With Boltzmann equation in r2SCAN, with Zn's mass set to 24.3, we obtain for ZnAl$_{10}$O$_{16}$ (space group #160) (temperature: 300, mass of: Zn, mass: 24.3) a relative coherence contribution to the lattice thermal conductivity at 300 K (BTE, r2SCAN, one element's mass changed) of 5.52 %, a r2SCAN BTE 4ph share of heat-carrying phonon scattering at T = 300 K with mass substitution on one element of 2.1 %, a κ-weighted median phonon MFP at 300 K with mass substitution on one element (Boltzmann transport, r2SCAN meta-GGA) of 105.7 nm, a κ$_L$ along a at 300 K (BTE, r2SCAN, one element's mass modified) of 27.85 W/m-K, a b-axis lattice thermal conductivity at 300 K (BTE, r2SCAN) with the atomic mass of one element changed of 27.85 W/m-K and a c-axis lattice thermal conductivity at 300 K from the Boltzmann transport equation in r2SCAN with the atomic mass of one element altered of 26.54 W/m-K.

With Boltzmann equation in r2SCAN, with Sb's mass set to 74.9, we obtain for Mg$_2$Si$_2$SbP$_3$ (space group #5) (temperature: 300, grain: 20, mass of: Sb, mass: 74.9) a relative coherence contribution to the lattice thermal conductivity at 300 K (BTE, r2SCAN, one element's mass changed) of 0.71 %, a r2SCAN BTE 4ph share of heat-carrying phonon scattering at T = 300 K with mass substitution on one element of 7.1 %, a κ-weighted median phonon MFP at 300 K with mass substitution on one element (Boltzmann transport, r2SCAN meta-GGA) of 174.2 nm, a κ$_L$ along a at 300 K (BTE, r2SCAN, one element's mass modified) of 15.19 W/m-K, a b-axis lattice thermal conductivity at 300 K (BTE, r2SCAN) with the atomic mass of one element changed of 14.53 W/m-K and a c-axis lattice thermal conductivity at 300 K from the Boltzmann transport equation in r2SCAN with the atomic mass of one element altered of 16.84 W/m-K.

Calculations on LiCuGa$_2$Te$_4$ (space group #82) (temperature: 300, mass of: Li, mass: 63.5) with Boltzmann equation in r2SCAN+rVV10, with Li's mass set to 63.5 yield a relative coherence contribution to the lattice thermal conductivity at 300 K (BTE, r2SCAN, one element's mass changed) of 1.00 %, a r2SCAN BTE 4ph share of heat-carrying phonon scattering at T = 300 K with mass substitution on one element of 16.0 %, a κ-weighted median phonon MFP at 300 K with mass substitution on one element (Boltzmann transport, r2SCAN meta-GGA) of 114.9 nm, a κ$_L$ along a at 300 K (BTE, r2SCAN, one element's mass modified) of 5.37 W/m-K, a b-axis lattice thermal conductivity at 300 K (BTE, r2SCAN) with the atomic mass of one element changed of 5.37 W/m-K and a c-axis lattice thermal conductivity at 300 K from the Boltzmann transport equation in r2SCAN with the atomic mass of one element altered of 5.57 W/m-K.

With Boltzmann equation in r2SCAN, with Hf's mass set to 69.7, we obtain for orthorhombic CaHfO$_3$ (temperature: 300, mass of: Hf, mass: 69.7) a relative coherence contribution to the lattice thermal conductivity at 300 K (BTE, r2SCAN, one element's mass changed) of 12.64 %, a r2SCAN BTE 4ph share of heat-carrying phonon scattering at T = 300 K with mass substitution on one element of 13.5 %, a κ-weighted median phonon MFP at 300 K with mass substitution on one element (Boltzmann transport, r2SCAN meta-GGA) of 23.7 nm, a κ$_L$ along a at 300 K (BTE, r2SCAN, one element's mass modified) of 5.20 W/m-K, a b-axis lattice thermal conductivity at 300 K (BTE, r2SCAN) with the atomic mass of one element changed of 5.98 W/m-K and a c-axis lattice thermal conductivity at 300 K from the Boltzmann transport equation in r2SCAN with the atomic mass of one element altered of 5.89 W/m-K.